According to HSE06, substitutional nitrogen on the oxygen site in cubic perovskite BaSnO$_3$ has a ZPL energy for hole capture by the -1 charge state of 2.22 eV, a reorganization energy for hole capture by the q = -1 defect of 0.91 eV, a mean phonon energy E$_{ph}$ for capture of a hole by the -1 charge state of 47 meV, a lower-bound Huang-Rhys factor for capture of a hole by the defect with charge -1 of 19.5, a ΔE$_b$ (classical, nonradiative hole capture, q = -1) of 0.47 eV and a peak emission energy E$_{em}$ for hole capture at charge -1 (if radiative) of 1.31 eV.
According to r²SCAN with HSE06 band edges, interstitial lithium in moganite (SiO$_2$) (remark: further charges may be stable) has a ZPL energy for hole capture by the 0 charge state of 6.32 eV, a reorganization energy for hole capture by the q = 0 defect of 3.05 eV, a mean phonon energy E$_{ph}$ for capture of a hole by the 0 charge state of 69 meV, a lower-bound Huang-Rhys factor for capture of a hole by the defect with charge 0 of 44.5, a ΔE$_b$ (classical, nonradiative hole capture, q = 0) of 0.88 eV and a peak emission energy E$_{em}$ for hole capture at charge 0 (if radiative) of 3.27 eV.
According to r²SCAN with HSE06 band edges, La on Sr's site in Sr5Ti2N6 (C2/c) (site 8f at 0.16 0.38 0.72) (remark: further charges may be stable) has a ZPL energy for hole capture by the 0 charge state of 2.23 eV, a reorganization energy for hole capture by the q = 0 defect of 0.45 eV, a mean phonon energy E$_{ph}$ for capture of a hole by the 0 charge state of 61 meV, a lower-bound Huang-Rhys factor for capture of a hole by the defect with charge 0 of 7.5, a ΔE$_b$ (classical, nonradiative hole capture, q = 0) of 1.74 eV and a peak emission energy E$_{em}$ for hole capture at charge 0 (if radiative) of 1.78 eV.
At the r²SCAN+rVV10 with HSE06 band edges level, a bismuth antisite on the tin site in BiSnBS$_4$ (P2$_1$) (remark: further charges may be stable) shows a ZPL energy for hole capture by the -1 charge state of 1.44 eV, a reorganization energy for hole capture by the q = -1 defect of 0.87 eV, a mean phonon energy E$_{ph}$ for capture of a hole by the -1 charge state of 14 meV, a lower-bound Huang-Rhys factor for capture of a hole by the defect with charge -1 of 62.1, a ΔE$_b$ (classical, nonradiative hole capture, q = -1) of 0.10 eV and a peak emission energy E$_{em}$ for hole capture at charge -1 (if radiative) of 0.58 eV.
According to r²SCAN with HSE06 band edges, a silicon monovacancy in orthorhombic Ca$_2$Si (Pnma) (remark: further charges may be stable) has a ZPL energy for hole capture by the +1 charge state of 0.41 eV, a reorganization energy for hole capture by the q = +1 defect of 0.21 eV, a mean phonon energy E$_{ph}$ for capture of a hole by the +1 charge state of 26 meV, a lower-bound Huang-Rhys factor for capture of a hole by the defect with charge +1 of 8.1 and a ΔE$_b$ (classical, nonradiative hole capture, q = +1) of 0.05 eV.
At the r²SCAN with HSE06 band edges level, substitutional manganese on the hafnium site in Li$_2$HfO$_3$ (C2/c) (remark: further charges may be stable) shows a ZPL energy for hole capture by the -1 charge state of 3.23 eV, a reorganization energy for hole capture by the q = -1 defect of 1.33 eV, a mean phonon energy E$_{ph}$ for capture of a hole by the -1 charge state of 65 meV, a lower-bound Huang-Rhys factor for capture of a hole by the defect with charge -1 of 20.4, a ΔE$_b$ (classical, nonradiative hole capture, q = -1) of 0.68 eV and a peak emission energy E$_{em}$ for hole capture at charge -1 (if radiative) of 1.90 eV.
According to HSE06, substitutional silicon on the oxygen site in rutile TiO$_2$ has a ZPL energy for hole capture by the +3 charge state of 3.15 eV, a reorganization energy for hole capture by the q = +3 defect of 0.85 eV, a mean phonon energy E$_{ph}$ for capture of a hole by the +3 charge state of 85 meV, a lower-bound Huang-Rhys factor for capture of a hole by the defect with charge +3 of 10.1, a ΔE$_b$ (classical, nonradiative hole capture, q = +3) of 1.56 eV and a peak emission energy E$_{em}$ for hole capture at charge +3 (if radiative) of 2.30 eV.
According to DD-RSH-CAM, interstitial ruthenium in trigonal YOF (remark: further charges may be stable) has a ZPL energy for hole capture by the +1 charge state of 5.14 eV, a reorganization energy for hole capture by the q = +1 defect of 1.64 eV, a mean phonon energy E$_{ph}$ for capture of a hole by the +1 charge state of 57 meV, a lower-bound Huang-Rhys factor for capture of a hole by the defect with charge +1 of 28.8, a ΔE$_b$ (classical, nonradiative hole capture, q = +1) of 1.88 eV and a peak emission energy E$_{em}$ for hole capture at charge +1 (if radiative) of 3.51 eV.
At the r²SCAN with HSE06 band edges level, interstitial H in BaW2TeO9 (P21) shows a ZPL energy for hole capture by the 0 charge state of 3.40 eV, a reorganization energy for hole capture by the q = 0 defect of 1.33 eV, a mean phonon energy E$_{ph}$ for capture of a hole by the 0 charge state of 47 meV, a lower-bound Huang-Rhys factor for capture of a hole by the defect with charge 0 of 28.2, a ΔE$_b$ (classical, nonradiative hole capture, q = 0) of 0.80 eV and a peak emission energy E$_{em}$ for hole capture at charge 0 (if radiative) of 2.07 eV.
According to r²SCAN+rVV10 with HSE06 band edges, interstitial copper in PtO$_2$ (P6$_3$mc) (remark: further charges may be stable) has a ZPL energy for hole capture by the 0 charge state of 2.40 eV, a reorganization energy for hole capture by the q = 0 defect of 0.65 eV, a mean phonon energy E$_{ph}$ for capture of a hole by the 0 charge state of 43 meV, a lower-bound Huang-Rhys factor for capture of a hole by the defect with charge 0 of 15.2, a ΔE$_b$ (classical, nonradiative hole capture, q = 0) of 1.18 eV and a peak emission energy E$_{em}$ for hole capture at charge 0 (if radiative) of 1.75 eV.
At the r²SCAN with HSE06 band edges level, interstitial hydrogen in β-RbNdMo$_2$O$_8$ shows a ZPL energy for hole capture by the 0 charge state of 3.93 eV, a reorganization energy for hole capture by the q = 0 defect of 1.08 eV, a mean phonon energy E$_{ph}$ for capture of a hole by the 0 charge state of 85 meV, a ΔE$_b$ (classical, nonradiative hole capture, q = 0) of 1.88 eV, a peak emission energy E$_{em}$ for hole capture at charge 0 (if radiative) of 2.85 eV and a free-to-bound emission linewidth at 300 K (hole capture in charge state 0) of 0.74 eV.
According to r²SCAN with HSE06 band edges, a germanium self-interstitial in SrCa$_3$Ge$_2$ (Pmc2$_1$) (remark: further charges may be stable) has a ZPL energy for hole capture by the 0 charge state of 0.42 eV, a reorganization energy for hole capture by the q = 0 defect of 0.14 eV, a mean phonon energy E$_{ph}$ for capture of a hole by the 0 charge state of 24 meV, a lower-bound Huang-Rhys factor for capture of a hole by the defect with charge 0 of 5.9, a ΔE$_b$ (classical, nonradiative hole capture, q = 0) of 0.14 eV and a peak emission energy E$_{em}$ for hole capture at charge 0 (if radiative) of 0.28 eV.
According to r²SCAN with HSE06 band edges, an oxygen monovacancy in BaZn$_2$O$_3$ (Immm) (4j site at (0.5, 0, 0.21)) (remark: further charges may be stable) has a ZPL energy for hole capture by the 0 charge state of 2.27 eV, a reorganization energy for hole capture by the q = 0 defect of 1.12 eV, a mean phonon energy E$_{ph}$ for capture of a hole by the 0 charge state of 35 meV, a lower-bound Huang-Rhys factor for capture of a hole by the defect with charge 0 of 31.9, a ΔE$_b$ (classical, nonradiative hole capture, q = 0) of 0.29 eV and a peak emission energy E$_{em}$ for hole capture at charge 0 (if radiative) of 1.15 eV.
At the r²SCAN with HSE06 band edges level, a tantalum monovacancy in CaAlTaO$_5$ (C2/c) shows a no-phonon line energy for electron trapping by the defect in charge state -4 of 2.40 eV, a relaxation energy E$_{rel}$ (electron capture, initial charge -4) of 1.16 eV, a mean phonon energy ħω for electron capture at q = -4 of 58 meV, a Huang–Rhys factor S (lower bound, electron capture, q = -4) of 20.1, a classical barrier height E$_b$ for radiationless electron capture at defect charge -4 of 0.33 eV and a luminescence band maximum for radiative capture of an electron by the defect with charge -4 of 1.23 eV.
According to r²SCAN with HSE06 band edges, an oxygen monovacancy in BaAl$_2$(P$_2$O$_7$)$_2$ (P$\bar{1}$) (crystallographic site 2i, (x, y, z) = (0.07, 0.68, 0.26)) has a no-phonon line energy for electron trapping by the defect in charge state +1 of 4.96 eV, a relaxation energy E$_{rel}$ (electron capture, initial charge +1) of 2.02 eV, a mean phonon energy ħω for electron capture at q = +1 of 87 meV, a Huang–Rhys factor S (lower bound, electron capture, q = +1) of 23.3, a classical barrier height E$_b$ for radiationless electron capture at defect charge +1 of 1.08 eV and a luminescence band maximum for radiative capture of an electron by the defect with charge +1 of 2.95 eV.
According to r²SCAN with HSE06 band edges, substitutional nitrogen on the sulfur site in KHfS$_2$F (P2$_1$/m) (atomic position 2e: 0.68, 0.25, 0.97) (remark: further charges may be stable) has a no-phonon line energy for electron trapping by the defect in charge state 0 of 2.16 eV, a relaxation energy E$_{rel}$ (electron capture, initial charge 0) of 1.01 eV, a mean phonon energy ħω for electron capture at q = 0 of 27 meV, a Huang–Rhys factor S (lower bound, electron capture, q = 0) of 38.0, a classical barrier height E$_b$ for radiationless electron capture at defect charge 0 of 0.32 eV and a luminescence band maximum for radiative capture of an electron by the defect with charge 0 of 1.14 eV.